Formula  Case  Theory  Minimum C-Co distance between adsorbate C and surface Co [Å]  Maximum change in C–O bond length upon adsorption [Å]
CO adsorbed on Co(0001), with a full layer of H in fcc hollows  coverage 1.19 per nm², intact  r²SCAN+rVV10  1.91  0.047